Si
functional: PBE
VRH shear modulus G: 62.12 GPa
VRH Young's modulus: 151.1 GPa
elastic stiffness coefficient c$_{11}$: 152.5 GPa
elastic stiffness coefficient c$_{12}$: 56.69 GPa
elastic stiffness coefficient c$_{44}$: 73.89 GPa
experiment: shear modulus 64 GPa (300 K), Young's modulus 179 GPa, C11 166 GPa (cubic, single crystal, 298 K), C12 63.9 GPa (cubic, single crystal, 298 K), C44 79.59 GPa (diamond cubic, single crystal)

Hf$_{2}$TiVN$_{4}$ [P4mm]
functional: PET-OMat-S (machine-learned potential)
volume per atom: 10.7 Å³/atom

Cd$_{2}$Si$_{2}$P$_{3}$I$_{3}$ [Cm], at 4 GPa
functional: rev-vdW-DF2
maximum distance from Si to its first-shell neighbors: 2.525 Å
volume change: -10.90 %

Y$_{3}$TlP$_{4}$ [Pm$\bar{3}$m]
functional: PET-MAD-S 1.6 (machine-learned potential)
volume per atom: 23.3 Å³/atom

Ba2SnTiO6 [Fm-3m]
functional: LDA
remark: doubtful: it includes the strain energy of another functional's geometry
formation energy per atom: -3.06 eV atom⁻¹

FeCl$_{2}$ [C2/m], +0.5% uniaxial strain along [010]
functional: WC
remark: not the ground state
largest on-site spin moment: 3.466 μB
experiment: unstrained FeCl2 (hexagonal, R-3m): ordered moment 4.4 μB (for Fe, neutron diffraction)

CdSnO$_{3}$ [C2/m], -1.2% uniaxial strain along [010]
functional: r2SCAN
energy relative to the unstrained structure: 1.297 meV/atom
uniaxial stress (tension positive): -2.371 GPa

Hg2SSe [P3m1], -3% biaxial strain in the (0001) plane, other dimensions held
functional: r²SCANh
remark: doubtful: the run may have ended in a false, metastable or unconverged electronic or spin state
calculated E$_{gap}$: 0.00 eV

FeGe2 [P4/mmm]
functional: PBE
remark: without LO-TO splitting
top zone-centre optical mode: 289 cm-1

NaCl
functional: HSE06@PBE
calculated lowest direct band-gap energy E$_{dir}$: 6.473 eV
experiment: band gap 9.1 eV

NiIn$_{2}$O$_{4}$ spinel
functional: PBEsol
net magnetization: 0.29 μB per atom

Ti$_{2}$ZrNbSi$_{4}$ [Pm]
functional: PBE
volume per atom: 15.7 Å³/atom

diopside (CaMgSi$_{2}$O$_{6}$) [C2/c], +1% biaxial strain in the (001) plane
functional: HSE06@PBE
calculated lowest direct band-gap energy E$_{dir}$: 7.142 eV

GeTi$_{3}$O$_{8}$ [R3m], +1.2% biaxial strain in the (0001) plane
functional: GFN1-xTB (tight binding)
energy relative to the unstrained structure: 2.116 meV/atom
mean in-plane stress σ$_{∥}$ (positive = tensile): 1.348 GPa

CdMnO$_{2}$ [C2/m], +1.6% uniaxial strain along [100]
functional: WC
largest on-site spin moment: 4.008 μB

ZnP$_{4}$ [P2$_{1}$/c], on the lattice of CdP4
functional: r2SCAN
nearest-neighbor distance averaged over all atoms: 2.283 Å
average Zn-site bond length (6 nearest neighbors): 2.769 Å

orthorhombic CsCaI$_{3}$
functional: revPBE
hole eff. mass (directional harmonic avg.): 0.922 m0

Ti$_{4}$PtPd$_{3}$Si$_{8}$ [Pm], +2.4% shear strain between [010] and [001]
functional: PBE
DOS within ~0.4 eV of E$_{F}$: 0.488 states/eV per atom
energy relative to the unstrained structure: 1.596 meV/atom
shear stress τ: 1.426 GPa

Sb$_{2}$S$_{3}$, ultrathin sheet
functional: r²SCAN+D4
ionization potential (IP): 5.95 eV

Nb$_{2}$Mo$_{3}$ [I4/mmm]
functional: optB88-vdW
DOS within ~0.2 eV of E$_{F}$: 0.546 states/eV per atom

SnSi$_{4}$CGe$_{4}$ [R3m]
functional: PET-MAD-S 1.6 (machine-learned potential)
remark: without LO-TO splitting
top zone-centre optical mode: 626 cm-1

cubic perovskite LaAlO$_{3}$
functional: LDA (VWN)
calculated E$_{gap}$: 3.46 eV
experiment: LaAlO3 (perovskite, R-3c): band gap 5.6 eV

Pb$_{3}$ZrTi$_{2}$O$_{9}$ [P4mm], +3% uniaxial strain along [110]
functional: r²SCAN0
calculated E$_{gap}$: 4.06 eV

NbSiC$_{2}$ [P6$_{3}$mc]
functional: PBEsol
cell parameter a: 3.202 Å
unit cell dimension c: 10.97 Å
calculated density: 4.944 g/cc
nearest-neighbor distance averaged over all atoms: 1.953 Å
d$_{min}$(Nb–first shell): 2.038 Å
maximum distance from Nb to its first-shell neighbors: 2.183 Å